RbHf2SbS6 (space group C2/m) by r²SCAN => shear modulus of elasticity 16 GPa, E-modulus 40 GPa
MnAl30GeO48 (space group P1) by r²SCAN => E_f -3.1 eV/atom
Fe2P-type Pt2Ge (space group P-62m), neutral Pt vacancy by r²SCAN => change in net spin moment caused by a single vacancy 0.00 μB
Ba5Lu2Hf2O11F2 (space group I4/mmm) by r²SCAN => volume per atom 16 Å³ per atom
hafnium nitride (space group P63/mmc) by r²SCAN+rVV10 => E_f -2.0 eV/atom [experimental value: HfN (B1, Fm-3m): formation enthalpy -88.2 kcal/mol (298 K)]
CsNb30C15O6 (space group P-31m), face: (2 -1 5) by r²SCAN => Wulff-averaged surface energy 0.68 J/m², largest {hkl} Wulff area fraction 78 %, ECS flatness 7.26, degree of elongation of the equilibrium particle shape 1, equilibrium crystal shape (ECS) sphericity Ψ 0.50, nanoparticle formation energy (size 5 nm) -0.845 eV/atom
YZr2N3 (space group P-3m1), (10-12) face by r²SCAN => specific surface energy 1.4 J/m²
Sr13Pd2 (space group P-1) by r²SCAN+rVV10 => degree of elongation of the equilibrium particle shape 1.11, ECS flatness 1.02, largest {hkl} Wulff area fraction 14 %, Wulff-averaged surface energy 0.46 J/m², nanoparticle formation energy (size 5 nm) -0.003 eV/atom